First-principles data

We ran r2SCAN on Co1 Mn1 Ta1 Ti1 (space group F-43m) and found that its reflectance at 450 nm is 57 %, its reflectance at 550 nm is 54 %, its reflectance at 633 nm is 54 % and its reflectance at 650 nm is 54 %.
We ran r2SCAN+U+rVV10 on Br4 Co1 Pd1 (space group C2/c) and found that its mean Bader basin volume V<sub>Bader</sub> of Co is 11.6 Å3, its mean Bader basin volume V<sub>Bader</sub> of Pd is 18.3 Å3 and its mean Bader basin volume V<sub>Bader</sub> of Br is 31.5 Å3.
When Ge4 Ni4 Sc1 Zr2 (space group Immm) is calculated with r2SCAN, the B<sub>0</sub> is 156 GPa.
When Hf3Ni2RhAl3 (space group P-62m) is calculated with r2SCAN, the N(E<sub>F</sub>) with SOC is 0.50 per eV per atom and the cohesive energy with SOC is 5.53 eV per atom.
When Np2 Rb1 S8 Sb1 (space group Cm) is calculated with r2SCAN+rVV10, the hole effective mass at 3° from the a axis is 0.38 m_0, the m<sub>h</sub>* along b is 3.4 m_0 and the hole effective mass at 3° from the c* axis is 4.4 m_0.
When O7 V2 Y2 (space group P-1) is calculated with r2SCAN+U, the mean Bader basin volume V<sub>Bader</sub> of Y is 13.2 Å3, the mean Bader basin volume V<sub>Bader</sub> of V is 8.1 Å3 and the mean Bader basin volume V<sub>Bader</sub> of O is 16.7 Å3.
We ran r2SCAN+U on Co1 Mg1 O6 Sr3 (space group C2/c) and found that its magnetic moment on the cobalt atom is 1.06 μ_B.
We ran r2SCAN on Ag1 N1 Ti1 Zr2 (space group P4/mmm) and found that its CIE 1976 lightness is 76, its a* is 4, its CIELAB yellow-blue coordinate b* is -2 and its CIELAB chroma is 5.
We ran HSE06 on K2 O4 Sr1 Zn2 (space group C2/m) and found that its computed minimum direct energy gap is 3.56 eV and its computed E<sub>g</sub> (with SOC) is 3.52 eV.
We ran r2SCAN on MgCu6In (space group Amm2) and found that its In quadrupolar coupling constant C<sub>Q</sub> (absolute value) is 22.3 MHz and its In NQR frequency ν<sub>NQR</sub> (highest line) is 3.59 MHz.
We ran r2SCAN on B6 Rh12 Zn1 (space group Im-3) and found that its magnetic moment on the rhodium atom is 0.14 μ_B.
We ran r2SCAN+U on Sr3NiPtO6 (space group R-3c) and found that its electric field gradient V<sub>zz</sub> at Sr is 3.87 ×10²¹ V/m², its strontium electric field gradient (EFG) asymmetry parameter is 0.81, its Sr quadrupolar coupling constant C<sub>Q</sub> (absolute value) is 28.6 MHz, its Sr NQR frequency ν<sub>NQR</sub> (highest line) is 4.50 MHz, its electric field gradient V<sub>zz</sub> at Ni is 5.17 ×10²¹ V/m² and its nickel electric field gradient (EFG) asymmetry parameter is 0.00.
We ran r2SCAN on Ag1 Zr7 (space group Fm-3m) and found that its electric field gradient V<sub>zz</sub> at Ag is 0.00 ×10²¹ V/m².
We ran r2SCAN+rVV10 on Na2 Pu1 Te6 Zr2 (space group C2/m) and found that its N(E<sub>F</sub>) with SOC is 0.47 per eV per atom.
When BaAg2SnSe4 (space group Ama2) is calculated with r2SCAN+rVV10, the E above hull is 12 meV atom⁻¹, the E<sub>coh</sub> per atom is 3.71 eV per atom, the density is 5.72 g/cm^3 and the formation enthalpy with spin-orbit coupling is -0.849 eV per atom. In experiments on BaAg2SnSe4 (orthorhombic, I222), the density is 5.88 g/cm³ (calculated from X-ray cell).
When S5 Ti1 (space group Cmcm) is calculated with r2SCAN+rVV10, the density is 2.84 g/cm^3.